Calculated properties

Q: What does r²SCAN+rVV10 give for Zn$_{0.67}$Mg$_{0.33}$O (wurtzite, [V_O] = 4.17% of O sites, uncompensated) (stress-free, one quasi-random Zn32Mg16O46 cell)?
A: The mean Born effective charge of Zn (perpendicular to c) is 1.95 e, the mean Born effective charge of Zn (along c) is 2.03 e, the mean Born effective charge of Mg (perpendicular to c) is 1.92 e, the mean Born effective charge of Mg (along c) is 1.97 e, the mean Born effective charge of O (perpendicular to c) is -2.03 e and the mean Born effective charge of O (along c) is -2.10 e.